Calculated properties

ordered Zn0.5Hg0.5Te (#156), biaxial ε∥ = +3%, (11-20) plane; DFT-r2SCAN; lowest optical phonon at the zone centre (negative if imaginary): 19.82 cm⁻¹
Ag2AlAsS4 (#1); DFT-PBEsol; lowest optical phonon at the zone centre (negative if imaginary): 38.73 cm⁻¹; mean electronic relative permittivity: 9.215; long-wavelength refractive index (mean over directions): 3.036
W3MoS2Se6 (P3m1), +0.75% biaxial strain in the (0001) plane; r2SCAN+D3(BJ); lowest optical phonon at the zone centre (negative if imaginary): 16.51 cm⁻¹
AlCu2Ni2 (#139), biaxial ε∥ = +2%, (001) plane; PET-OMat-S (machine-learned potential); lowest optical phonon at the zone centre (negative if imaginary): 156.7 cm⁻¹
Bi2RbS4Tl (#5); DFT-r2SCAN; lowest optical phonon at the zone centre (negative if imaginary): 28.22 cm⁻¹
InNi5P (#123); PET-OMat-S (machine-learned potential); lowest optical phonon at the zone centre (negative if imaginary): 123.3 cm⁻¹
gray Se, -0.75% uniaxial deformation along [1-100]; MACE-MPA-0+D3(BJ) (machine-learned potential); lowest optical phonon at the zone centre (negative if imaginary): 84.44 cm⁻¹
PtSnSeS2 (C2/m); rVV10; lowest optical phonon at the zone centre (negative if imaginary): 26.03 cm⁻¹
VHfNbC3 (P-3m1); PET-OMAD-S (machine-learned potential); lowest optical phonon at the zone centre (negative if imaginary): 81.72 cm⁻¹
CdZn3S4 (P-4m2); PET-MAD-S 1.6 (machine-learned potential); lowest optical phonon at the zone centre (negative if imaginary): 52.64 cm⁻¹
ordered Ge0.25Si0.75 (#156), 2 GPa; DFT-r2SCAN; lowest optical phonon at the zone centre (negative if imaginary): 91.25 cm⁻¹; mean lattice thermal conductivity at 300 K: 82.91 W/(m K); lattice thermal conductivity across the c axis at 300 K: 93.29 W/(m K); mean lattice thermal conductivity at 300 K with a single isotope of each element: 94.59 W/(m K); vs expt.: Ge0.25Si0.75 (alloy, amorphous): thermal conductivity = 0.76 W/(m K) (298 K, cross-plane, sputtered film), thermal conductivity = 0.76 W/(m K) (film, differential 3-omega)
ordered In0.6Ga0.4P0.8Sb0.2 (#160), biaxial ε∥ = +0.8%, (0001) plane; PET-OMAD-S (machine-learned potential); lowest optical phonon at the zone centre (negative if imaginary): 28.68 cm⁻¹
GaAl2Bi3 (Imm2); PET-OMat-S (machine-learned potential); lowest optical phonon at the zone centre (negative if imaginary): 37.56 cm⁻¹; mean lattice thermal conductivity at 300 K: 12.17 W/(m K); mean lattice thermal conductivity at 300 K with a single isotope of each element: 12.19 W/(m K)
LiRuZn2 (#225); PET-MAD-S 1.6 (machine-learned potential); lowest optical phonon at the zone centre (negative if imaginary): 172.0 cm⁻¹
AuCd2GaTe4 (I-42m); DFT-PBEsol; lowest optical phonon at the zone centre (negative if imaginary): 26.30 cm⁻¹
L10 PtV, biaxial ε∥ = +3%, (100) plane; DFT-HSE06; lowest optical phonon at the zone centre (negative if imaginary): 145.4 cm⁻¹